DFT results

Formula	Symmetry	Case	Functional	Remark	Formation energy [eV]
MgHgSe2	#31	V_Mg× defect, relative to the pure elements, supercell of 32 atoms	PBEsol	-	4.5
Sc6Al2CN	#225	V_Al× defect, relative to the pure elements, supercell of 40 atoms	LDA	doubtful: it includes the strain energy of another functional's geometry	4.0
D019 WIr3	#194	V_W× defect, supercell of 24 atoms, under iridium-rich conditions	PBEsol	-	1.6
CdHg5Te6	#156	V_Te× defect (site 5 of 6), relative to the pure elements, supercell of 36 atoms	HSE06	doubtful: it includes the strain energy of another functional's geometry	1.6
MgCdZnSe3	Cm	neutral Mg vacancy, 36-atom cell, from the pure elements	WC	doubtful: it includes the strain energy of another functional's geometry	4.8
Pb2Se5	#1	Pb_i× defect, supercell of 35 atoms, under lead-rich conditions	HSE06	-	-0.1
In2Ga4As5Sb	#6	V_In× defect (next to 4 As), relative to the pure elements, supercell of 24 atoms	vdW-DF-cx	doubtful: it includes the strain energy of another functional's geometry	2.4
La2Ru2Zn	#12	La_Ru× defect, relative to the pure elements, supercell of 30 atoms	HSE06	doubtful: it includes the strain energy of another functional's geometry	1.1
K2YScTe4	#10	V_K× defect (site 2 of 2), relative to the pure elements, supercell of 32 atoms	LDA	doubtful: it includes the strain energy of another functional's geometry	2.7
MgCd3STe3	#160	V_Te× defect (next to 1 Cd and 3 Mg), relative to the pure elements, supercell of 32 atoms	r²SCAN	-	3.5
Ba2Pd3In	R-3m	neutral In-on-Ba antisite, 24-atom cell, from the pure elements	SevenNet-0 (machine-learned potential)	-	0.4
Ta2NbC3	#164	V_Nb× defect, relative to the pure elements, supercell of 48 atoms	optB88-vdW	doubtful: it includes the strain energy of another functional's geometry	4.2
Sr2BiNbO6	#146	O_i× defect, relative to the pure elements, supercell of 30 atoms	MACE-MPA-0 (machine-learned potential)	-	0.4
Ru2InSn	#123	Ru_In× defect, relative to the pure elements, supercell of 32 atoms	PBEsol	-	1.8
VRh7	#225	v_Rh× defect (next to 10 Rh and 2 V), supercell of 32 atoms, under rhodium-rich conditions	PET-OMat-S (machine-learned potential)	-	2.1
Ti5Ru4Cu	#83	V_Ti× defect (next to 8 Ru), relative to the pure elements, supercell of 30 atoms	PET-MAD-S 1.6 (machine-learned potential)	-	3.2
Cu9Al4	#215	V_Al× defect (11-fold site), supercell of 52 atoms, under aluminum-rich conditions	optB86b-vdW	doubtful: it includes the strain energy of another functional's geometry	2.1
ZrTi2GeO8	#21	Ti_Zr× defect, relative to the pure elements, supercell of 72 atoms	SevenNet-0 (machine-learned potential)	-	0.6
Ca5Si2Bi	#69	V_Si× defect, relative to the pure elements, supercell of 32 atoms	r²SCAN	-	2.5
Hf2Nb2VC5	#166	v_V× defect, relative to the pure elements, supercell of 40 atoms	r²SCAN+SOC	doubtful: it includes the strain energy of another functional's geometry	4.9
Co2Ga2Sn	#164	V_Co× defect, relative to the pure elements, supercell of 30 atoms	HSE06	doubtful: it includes the strain energy of another functional's geometry	-0.6
LaCuO3	Imma	neutral O vacancy (6-fold site), 40-atom cell, from the pure elements	r²SCAN	-	1.5
NaLi2LaBi2	#12	V_Bi× defect, relative to the pure elements, supercell of 24 atoms	r²SCAN+rVV10	doubtful: it includes the strain energy of another functional's geometry	3.7
ScSbSe2Te	#1	Se_i× defect, relative to the pure elements, supercell of 40 atoms	HSE06+D3(BJ)	doubtful: it includes the strain energy of another functional's geometry	0.7
Nb2Rh3Ni3	Pmmm	neutral Rh-on-Ni antisite (next to 4 Nb, 4 Ni and 4 Rh), 32-atom cell, from the pure elements	SevenNet-0 (machine-learned potential)	-	-0.4
NiCuC4N4	-	C_N× defect in a sheet, relative to the pure elements, supercell of 20 atoms	PBEsol	-	3.8
La5Pb3S	#193	V_S× defect, relative to the pure elements, supercell of 36 atoms	PET-OMat-S (machine-learned potential)	-	4.3
LaRuPd2Al4	R-3m	neutral Pd-on-Al antisite (13-fold site), 32-atom cell, from the pure elements	rMS-RPBEl	doubtful: it includes the strain energy of another functional's geometry	1.4
TiTaNb3	#2	Ti_Nb× defect (next to 4 Nb, 2 Ta and 2 Ti), relative to the pure elements, supercell of 30 atoms	r²SCAN+SOC	doubtful: it includes the strain energy of another functional's geometry	0.2
LaCu7O12	#204	La_Cu× defect (4-fold site), relative to the pure elements, supercell of 40 atoms	HSE06	doubtful: it includes the strain energy of another functional's geometry	-6.0
Ta3Nb	P4/mmm	neutral Ta vacancy (next to 4 Nb and 4 Ta), 32-atom cell, Ta-rich	mBEEF	doubtful: it includes the strain energy of another functional's geometry	3.0
Pd6AuCu2Sn3	#47	Cu_Sn× defect (next to 2 Au, 2 Cu and 8 Pd), relative to the pure elements, supercell of 24 atoms	r²SCAN	-	0.5